Computed values

DFT-r2SCAN predicts that Cu migration by the vacancy mechanism in OsAl [Pm-3m] (on Al's site, paired with a vacancy of Al) (remark: this method missed its lab check; an upper bound; a lower path may be missing) has a Q at fixed vacancy concentration of 3.24 eV.
DFT-r2SCAN predicts that a W atom (bonded to 1 H at 1.84 Å and 11 W at 2.67 to 3.19 Å; bonded to the added H; 3.2 Å into the electrode from the electrode's outer plane that the polarization points away from) at interstitial H (3.1 Å into the electrode from the electrode's outer plane that the polarization points away from) in a stack of orthorhombic Hf0.5Zr0.5O2 between W(001) electrodes with 6.0 more O per nm² (remark: one small model of the interface; the stack has a lower, rebuilt form) has a W Bader charge (ground state) of 0.06 e.
DFT-HSE06 predicts that V_O defect in the interface region of a-HfO₂ on a-Al₂O₃ (a-Al₂O₃ side, 0.1 Å from interface 1, local coordination 1 Al + 2 Hf) (remark: one site in one model) has a total spin magnetic moment (q = 0) of 0.00 μB and a minimum Hf–Hf distance across the vacancy (q = 0) of 3.10 Å.
DFT-r2SCAN gives an O atom (bonded to 1 Ga and 3 Zn; 2.98 Å from the defect) at interstitial H (charge +1; as a hydroxyl; nearest metals Ga at 2.4 Å, Zn at 2.5 Å, Ga at 2.8 Å, Zn at 2.9 Å and Ga at 3.1 Å) in amorphous phase of In-Ga-Zn-O with 3:2:1 cation stoichiometry (remark: not checked against measurements; a learned potential made the glass; without the cell's charged background, about 0.2 eV higher per unit of positive charge; with the core hole its sign may differ) an initial-state O 1s core-level shift (CLS) from the mean O binding energy in the defect-free film of -0.01 eV and an initial-state oxygen 1s core-electron binding energy minus that of the same atom without the defect of 0.00 eV.
PBEsol on r2SCAN+rVV10 geometries gives a rocksalt-structured MgO/ZnO superlattice with (110) interfaces (2 and 2 cation planes in turn, stress-free, space group Pmmn, pseudocubic axes a ≤ b) (remark: not checked against measurements) a mean Born effective charge Z*aa of Mg of 2.12 e, a mean magnesium dynamical effective charge along the b axis of 2.12 e, a site-averaged BEC of Mg along c of 1.98 e, a mean Born effective charge Z*aa of Zn of 2.20 e, a mean zinc dynamical effective charge along the b axis of 2.20 e and a site-averaged BEC of Zn along c of 2.37 e.
HSE06 on r2SCAN geometries gives a Zn atom (bonded to 4 O; 3.86 Å from the defect) at two interstitial H from a split H2 (charge 0; as one H on metal and a hydroxyl; the metals nearest to either H are Zn at 1.7 Å, In at 2.1 Å, Zn at 2.5 Å, Zn at 2.5 Å and In at 2.7 Å) in a-InGaZnO₄ (cooling rate 270 K/ps) (remark: such values missed their lab check; a learned potential made the glass) an electric quadrupole interaction constant C_Q(⁶⁷Zn) of -26.8 MHz.
r2SCAN on HSE06 geometries predicts that a pair made of a Be-on-Ga substitution and a Be-on-Ga substitution in wurtzite GaN [P6₃mc] (charge -1, spin 1/2, about Cs symmetry, nucleus: Ga with 4 N at 1.93 to 1.96 Å, 1.94 Å from the atom with the most spin, mean of 2 alike) has a nuclear quadrupole coupling constant (NQCC) of gallium-69 of 11.0 MHz and a spin density integrated over the atom's Voronoi cell of -0.006 electrons.
r2SCAN+rVV10 gives a 5-atom Re cluster on Pt(111) (lowest flat-lying form) a minimum intra-cluster Re-Re bond length of 2.44 Å, a nearest-neighbour distance to surface Pt of 2.53 Å, a cluster charge by Bader (QTAIM) partitioning of 1.92 e, a Hirshfeld net spin population N↑ − N↓ of the cluster of 2.8 μB and a binding energy of the cluster to the surface, relative to the free cluster in the same frozen geometry (positive if bound) of 17.55 eV.
DFT-r2SCAN predicts that a Zn atom (neighbours O at 1.94, 1.96 and 1.97 Å; H at 1.69 Å; nearest metal Zn at 2.66 Å; 1.69 Å from the defect) at an O vacancy holding two H (charge 0; as two H on metals; the missing O was bonded to 1 In and 3 Zn; nearest metals In at 2.0 Å, Zn at 2.1 Å, Zn at 2.1 Å, Zn at 2.3 Å and In at 3.3 Å) in amorphous In-Zn oxide (In:Zn = 1:3) (remark: not checked against measurements; a learned potential made the glass; with the core hole its sign may differ) has an initial-state Zn 1s core-level shift (CLS) from the mean Zn binding energy in the defect-free film of 0.03 eV and an initial-state zinc 1s core-electron binding energy minus that of the same atom without the defect of 0.24 eV.
RPBE//r2SCAN+rVV10 predicts that the reaction O-GeH3* + O3 → O-GeH2(OOOH)* (oxidant's insertion; following O-H* + Ge2H6 → O-GeH3* + GeH4; the grafted Ge is bonded to one O of the surface; GeH3 = germyl) on α-cristobalite SiO₂(101) surface with a single-silanol density of 4.9 nm⁻² (1.63 nm² surface cell) (remark: not checked against measurements; one determinant describes ozone poorly) has a transition-state energy relative to the adsorbed state of 0.27 eV, a transition-state energy relative to the separated reactants of 0.31 eV, a reverse barrier height Eb,rev of 2.55 eV and an overall activation energy, largest rise from any state to a later one of 0.31 eV.
DFT-r2SCAN gives heavily doped Ge (Fd-3m) with V substituting for 1.56% of the host atoms (6.8×10²⁰ cm⁻³) (neutral impurities periodically arranged on sites of -43m symmetry, cell dimensions from r2SCAN for the undoped crystal) (remark: not checked against measurements) an average bond length around V of 2.466 Å, a V off-centering distance of 0.00 Å, a total magnetic moment per dopant of 2.13 μB and an avg. NN bond length of the replaced host atom (undoped) of 2.458 Å.
harmonic transition-state theory on rev-vdW-DF2 gives the reaction CH3OH* → CH3* + OH* on Ru(10-15) precovered with 8.9 CO per nm² (1.35 nm² cell) (remark: this method missed its lab check on clean surfaces' barriers; the layer rearranges into a higher form than its reference, and a lower one may exist; the search may have missed a lower arrangement of the layer) a decadic logarithm of the forward rate coefficient in s⁻¹ at 200 °C of -2.5, a decadic logarithm of the forward rate coefficient in s⁻¹ at 300 °C of 0.3, a decadic logarithm of the forward rate coefficient in s⁻¹ at 400 °C of 2.3, a log10 of the reverse rate constant in s⁻¹ at 300 °C, per site at unit coverages of -5.3 and a log10 of the probability of reaction per impinging gas molecule at 300 °C, provided the layer does not block it of -9.3.